Formula & Symmetry & Case & Method & Remark & Result \\
\hline
orthorhombic Pd$_{4}$Sn$_{3}$Sr$_{2}$ & Cmce & gap: HSE06, wavelength: 365, period: 100, width: 30, height: 150 & an index that was given by hand & with an index that was given by hand & WGP extinction ratio at 365 nm 19.9 dB; wire-grid polarizer transmittance at 365 nm 64 %; refractive index n of the film at 365 nm 1.90; imaginary refractive index k of the film at 365 nm 2.10 \\
orthorhombic AgAlCdTe$_{3}$(011) & C222$_{1}$ & - & r2SCAN & - & specific surface energy 0.31 J m-2 \\
MgAgGa & Immm & - & r2SCAN & - & modulus of rigidity 24 GPa; Young's modulus of elasticity 65 GPa \\
monoclinic CuNbO$_{3}$(11-1) & C2/m & - & r2SCAN & - & specific surface energy 0.72 J m-2 \\